Calculated properties

As measured, MoN (P63mc) has a = 5.725, c = 5.608 Å (hexagonal, N superlattice). As measured, MoN (hexagonal) has a density of 9.2 g/cm³ (298 K). DFT (r2SCAN) gives δ-MoN (No. 186) a lattice constant a of 5.746 Å, a lattice constant c of 5.646 Å, a density of 9.050 g/cm³, a mean distance to the nearest neighbour of 2.145 Å, a shortest distance from Mo to its first shell of neighbours of 2.131 Å and a longest distance from Mo to its first shell of neighbours of 2.224 Å.
DFT-PBEsol gives UMo4C4 (No. 87) a lowest optical phonon at the zone centre (negative if imaginary) of 116.0 cm⁻¹.
DFT-PBEsol gives Zr2AlO (P63/mmc) a volume of 15.7 Å³ per atom.
PET-OMat-S+D3(BJ) (machine-learned potential) gives NaAlSe2 (I-42d) (remark: doubtful: it relaxed to a cell whose proportions differ from the given one's by over 8%) a formation energy of -1.02 eV per atom.
rVV10 gives Sb2Se3S (No. 8) a volume of 27.6 Å³ per atom.
LAK predicts that CdN4H8Cl2 (No. 12) has a calculated smallest direct gap of 5.103 eV.
PET-OMat-S (machine-learned potential) predicts that LaPtPd2Ga2 (No. 65) has a volume of 18.7 Å³ per atom.
r²SCAN+rVV10+SOC predicts that MgHg2ZnTe4 (No. 115) (-1% axial strain in the [001] direction) has a hole mass (harmonic mean over directions) of 0.114 m_e.
r²SCANh gives Na2PtC6N6 (No. 162) (ε_biax = +1% in the (0001) plane) a calculated band gap of 6.89 eV.
PET-OMAD-S (machine-learned potential) gives Cu2CdSnTe4 (No. 39) a volume of 29.7 Å³ per atom.
DFT (r2SCAN) gives Ta2Sn (No. 139) an elastic constant C13 of 115.0 GPa, an elastic constant C33 of 324.3 GPa, an elastic constant C44 of 98.75 GPa, a Poisson's ratio (Hill average) of 0.280, a longitudinal speed of sound in a polycrystal of 4.612 km/s and a transverse speed of sound in a polycrystal of 2.548 km/s.
hybrid DFT (HSE06) gives BaCa5O6 (No. 12) (remark: doubtful) a hole mass (harmonic mean over directions) of 1.240 m_e.